Simulation summary

a-In-Zn-O (cation ratio In:Zn = 5:1), O atom (bonded to 4 In; 3.04 Å from the defect) at an O vacancy (charge +2; the missing O was bonded to 3 In; nearest metals In at 2.2 Å, In at 2.4 Å, In at 2.7 Å, Zn at 2.9 Å and In at 3.4 Å) by HSE06 on r2SCAN geometries (remark: such values missed their lab check; a learned potential made the glass) → C_Q(¹⁷O) -2.05 MHz
MgF2 (110), reaction Mg(acnac)* + F* → Mg vacancy + MgF(acnac)(g) (acnac = 4-iminopent-2-en-2-olate) at a top Mg atom (originally bonded to 5 F), 1.58 nm² surface cell by ωB97M-V//r2SCAN+rVV10 (remark: not checked against measurements) → desorption energy (E_des) of the etch product 5.54 eV